First-principles data

We ran HSE06 on a Cd-on-As antisite defect in chalcopyrite CdSiAs$_{2}$ and found that its (1+/0) donor level above the valence band is 0.97 eV, its (1+/0) donor level below the conduction band is 0.46 eV, its (0/1−) acceptor level above the valence band is 1.10 eV and its (0/1−) acceptor level below the conduction band is 0.33 eV.
When a F atom occupying a Se lattice site in Ge$_{4}$TeSe$_{3}$ in R3m, rhombohedral is calculated with r2SCAN+rVV10 with HSE06 band edges (remark: further charges may be stable), the (1+/0) donor level above the valence band is 0.36 eV and the (1+/0) donor level below the conduction band is 0.00 eV.
When holes in Nb2PdSe2S4 in C2/m is calculated with r2SCAN + SOC (remark: The undoped crystal's own electrons and holes change the coefficient by 10 μV/K or more up to 10²¹ per cm³ at 300 K, up to 10²¹ at 600 K and up to 10²¹ at 900 K, and the second set's often at heavier doping and lower temperature too. Those values, of which some even have their sign reversed, hang on the overlap, and on giving electrons and holes the same relaxation time. r2SCAN can close a real gap), the Seebeck coefficient S at T = 300 K and doping concentration 1e+18 cm⁻³ is -6 μV/K and the Seebeck coefficient S at T = 300 K and doping concentration 1e+19 cm⁻³ is -6 μV/K.
When amorphous nickel-zirconium-tungsten-nitrogen (55 at.% Ni, 26 at.% Zr, 9 at.% W and 10 at.% N) is calculated with r2SCAN (remark: a learned potential made the glass), the mean coordination by solid-angle shells is 10.977 and the mean bond length by solid-angle shells is 2.681 Å.
When a native Sr interstitial in Sr$_{2}$(NO$_{3}$)(OH)$_{3}$ in P$\bar{6}$2m, hexagonal is calculated with r2SCAN with HSE06 band edges (remark: further charges may be stable), the zero-phonon line (ZPL) for hole capture at q = +1 is 2.38 eV.
When SrPd3O4 in Pm-3n is calculated with HSE06 + SOC, the intrinsic carrier density at 300 K is 1.6e+17 cm⁻³, the intrinsic carrier density at 600 K is 5.7e+18 cm⁻³ and the intrinsic carrier density at 900 K is 2.5e+19 cm⁻³.
When a native O interstitial in Li$_{8}$Ta$_{2}$O$_{9}$ in P$\bar{1}$, triclinic (in the growth that favours it most) is calculated with r2SCAN with HSE06 band edges, the E$_{form}$ at the VBM (q = +2) is 0.21 eV.
We ran r2SCAN on PdP$_{4}$ in P2$_{1}$/c, monoclinic and found that its E$_{hull}$ is 58 meV/atom.
When Tl$_{6}$MoBr$_{12}$ in P$\bar{1}$, triclinic is calculated with r2SCAN+rVV10, the N(E$_{F}$) with SOC is 0.23 per eV per atom.
When VFeSb in P$\bar{3}$m1, trigonal is calculated with r2SCAN, the ΔE$_{f}$ is 0.1 eV atom⁻¹.
When AgZnInTe$_{3}$ in Cm, monoclinic is calculated with GW (G₀W₀@r2SCAN), the theoretical smallest valence-to-conduction band separation at the same k-point is 1.21 eV, the theoretical E$_{g}$^SOC is 1.09 eV and the theoretical smallest same-k valence-to-conduction gap with SOC is 1.09 eV.
We ran r2SCAN on PdPtAl in Pnma, orthorhombic and found that its electric field gradient (EFG) V$_{zz}$ at platinum nuclei is -15.2 ×10²¹ V/m² and its electric field gradient asymmetry η at the platinum nucleus is 0.33.
When Ba(N$_{3}$)Cl in P2$_{1}$/m, monoclinic (at 300 K) is calculated with r2SCAN, the Γ$_{4ph}$ as a percentage of Γ$_{total}$ for heat-carrying phonons is 6 and the wave-like tunneling share of κ$_{L}$ in percent is 8.
We ran r2SCAN on Cu$_{2}$MgSiSeS$_{3}$ in Cm, monoclinic and found that its u$_{rms}$(Cu) along a at 298 K is 0.122 Å, its square root of the b-axis mean-square displacement of Cu at 298 K is 0.126 Å, its u$_{rms}$ of Cu along c at 298 K is 0.123 Å, its u$_{rms}$(Mg) along a at 298 K is 0.108 Å, its square root of the b-axis mean-square displacement of Mg at 298 K is 0.106 Å and its u$_{rms}$ of Mg along c at 298 K is 0.125 Å.
When a Mn atom occupying a Cd lattice site in HgCd$_{7}$Te$_{8}$ in F$\bar{4}$3m, cubic (site 24g at 0.0 0.25 0.25, in the growth that favours it most) is calculated with r2SCAN+rVV10 with HSE06 band edges, the E$_{form}$ at the VBM (q = 0) is 0.08 eV.
We ran r2SCAN on Ti$_{2}$PtCu$_{2}$AuZn$_{2}$ in P$\bar{4}$m2, tetragonal and found that its electric field gradient (EFG) V$_{zz}$ at platinum nuclei is -0.28 ×10²¹ V/m² and its electric field gradient asymmetry η at the platinum nucleus is 0.00.
We ran r2SCAN on Sc$_{2}$IrAl$_{3}$ in R$\bar{3}$m, rhombohedral and found that its absolute value of eQV_zz/h at the iridium nucleus is 102 MHz and its Ir NQR frequency ν$_{NQR}$ (highest line) is 50.9 MHz.
We ran r2SCAN on LaY in Pmmn, orthorhombic and found that its electric field gradient (EFG) V$_{zz}$ at lanthanum nuclei is -6.39 ×10²¹ V/m², its electric field gradient asymmetry η at the lanthanum nucleus is 0.25, its absolute value of eQV_zz/h at the lanthanum nucleus is 31.8 MHz, its La NQR frequency ν$_{NQR}$ (highest line) is 6.78 MHz, its electric field gradient (EFG) V$_{zz}$ at yttrium nuclei is -2.07 ×10²¹ V/m² and its electric field gradient asymmetry η at the yttrium nucleus is 0.19.
When a Ta-on-Al antisite defect in alumotantite (AlTaO$_{4}$) (in the growth that favours it most) is calculated with r2SCAN with HSE06 band edges (remark: further charges may be stable), the formation energy (E$_{F}$ = E$_{g}$/2) is -2.11 eV.
When SrCa$_{2}$Au in Pnma, orthorhombic is calculated with r2SCAN, the absolute value of eQV_zz/h at the calcium nucleus is 1.95 MHz, the Ca NQR frequency ν$_{NQR}$ (highest line) is 0.408 MHz, the electric field gradient (EFG) V$_{zz}$ at gold nuclei is 15.7 ×10²¹ V/m², the electric field gradient asymmetry η at the gold nucleus is 0.68, the absolute value of eQV_zz/h at the gold nucleus is 208 MHz and the Au NQR frequency ν$_{NQR}$ (highest line) is 112 MHz.
We ran r2SCAN on Cu5Au in Amm2 and found that its electric field gradient (EFG) V$_{zz}$ at gold nuclei is -10.2 ×10²¹ V/m², its electric field gradient asymmetry η at the gold nucleus is 0.00, its absolute value of eQV_zz/h at the gold nucleus is 135 MHz and its Au NQR frequency ν$_{NQR}$ (highest line) is 67.4 MHz.
We ran r2SCAN on La$_{3}$Au$_{2}$Ge$_{4}$ in C2/m, monoclinic and found that its electric field gradient (EFG) V$_{zz}$ at gold nuclei is 28.9 ×10²¹ V/m², its electric field gradient asymmetry η at the gold nucleus is 0.11, its absolute value of eQV_zz/h at the gold nucleus is 382 MHz and its Au NQR frequency ν$_{NQR}$ (highest line) is 192 MHz.
As measured, LiI (Fm-3m) has a zone-centre TO phonon of 144 cm⁻¹ (NaCl structure). When cubic LiI is calculated with vdW-DF2, the long-wavelength transverse optical (TO) phonon frequency is 65.7 cm-1.
When C32H36Br2N4 in P-1 is calculated with r2SCAN+rVV10 shifted to the HSE06 gap, the refractive index n (λ = 589 nm) is 1.85.
We ran r2SCAN on YRhPtSi$_{2}$ in I$\bar{4}$m2, tetragonal and found that its electric field gradient (EFG) V$_{zz}$ at silicon nuclei is -0.56 ×10²¹ V/m² and its electric field gradient asymmetry η at the silicon nucleus is 0.11.
We ran r2SCAN+rVV10 on Cs$_{2}$MgHgI$_{6}$ in P1, triclinic and found that its absolute value of eQV_zz/h at the mercury nucleus is 184 MHz and its Hg NQR frequency ν$_{NQR}$ (highest line) is 103 MHz.
When AgCdAlTe$_{3}$ in Cm, monoclinic is calculated with r2SCAN+rVV10, the √⟨u²⟩ per Cartesian component for Ag at 298 K is 0.180 Å, the √⟨u²⟩ per Cartesian component for Cd at 298 K is 0.155 Å, the √⟨u²⟩ per Cartesian component for Al at 298 K is 0.124 Å and the √⟨u²⟩ per Cartesian component for Te at 298 K is 0.131 Å.
We ran r2SCAN on TiAuGa in P6$_{3}$/mmc, hexagonal and found that its absolute value of eQV_zz/h at the gold nucleus is 229 MHz and its Au NQR frequency ν$_{NQR}$ (highest line) is 114 MHz.
When (O2)RhF5 in C2/m is calculated with r2SCAN+rVV10, the spin polarization of the density of states at the Fermi level is -98 %.
We ran G₀W₀@HSE06 on half-Heusler YNiSb (on the r2SCAN structure) and found that its theoretical smallest valence-to-conduction band separation at the same k-point is 1.54 eV.
We ran r2SCAN on the Mössbauer signal from 193Ir nuclei in RuIr$_{3}$ in Pm$\bar{3}$m, cubic and found that its electric quadrupole splitting at the iridium nucleus is 0.06 mm/s, its electric field gradient (EFG) V$_{zz}$ at iridium nuclei is 0.38 ×10²¹ V/m² and its electric field gradient asymmetry η at the iridium nucleus is 0.00.
When Ca$_{2}$PtCu$_{2}$ in Immm, orthorhombic is calculated with r2SCAN, the electric field gradient (EFG) V$_{zz}$ at platinum nuclei is -25.1 ×10²¹ V/m² and the electric field gradient asymmetry η at the platinum nucleus is 0.29.